Simulation summary

| compound | symmetry | system | method | result |
|---|---|---|---|---|
| CdZn<sub>4</sub>O<sub>5</sub> | Imm2 | N substituting for O (NO) (next to 2 Cd and 2 Zn), site fraction 1/15 | HSE | lattice constant a 3.259 Å; lattice constant b 16.68 Å; lattice constant c 4.680 Å; mean distance from the doped site to its 4 nearest neighbours 2.101 Å; change in volume per atom 0.261 % |
| Sr2IrNi | R3m | - | r²SCAN | lattice constant a 4.179 Å; lattice constant c 24.36 Å |
| Ta<sub>6</sub>VRu | I4/mmm | Ag substituting for Ru (Ag<sub>Ru</sub>), site fraction 1/4 | r²SCAN | lattice constant a 4.554 Å; lattice constant c 13.06 Å; mean distance from the doped site to its 8 nearest neighbours 2.822 Å; change in volume per atom 0.798 % |
| MgCdSSe | Cm | - | r²SCAN | lattice constant a 13.84 Å; lattice constant b 4.181 Å; lattice constant c 11.79 Å |
| zinc-blende BeS | F-43m | Sb substituting for S (SbS), site fraction 1/27 | r²SCAN | lattice constant a 4.899 Å; mean distance from the doped site to its 4 nearest neighbours 2.345 Å; change in volume per atom 1.885 % |
| Ruddlesden-Popper Sr<sub>2</sub>TiO<sub>4</sub> | - | Lu substituting for Sr (LuSr), site fraction 1/10 | r²SCAN | lattice constant a 3.887 Å; lattice constant c 12.50 Å; mean distance from the doped site to its 9 nearest neighbours 2.540 Å; change in volume per atom -0.767 % |
| Ca3Pt2Ga9 | C2/m | Mg substituting for Ca (16-fold site), 1 in 6 | r²SCAN | lattice constant a 13.18 Å; lattice constant b 9.899 Å; lattice constant c 4.237 Å; mean distance from the doped site to its 16 nearest neighbours 3.287 Å; change in volume per atom -0.536 % |
| Ti2AlC MAX phase | P63/mmc | Pb substituting for Al, 12.5% Pb | r²SCAN | lattice constant a 3.072 Å; lattice constant c 13.74 Å; mean distance from the doped site to its 12 nearest neighbours 3.006 Å; change in volume per atom 1.325 % |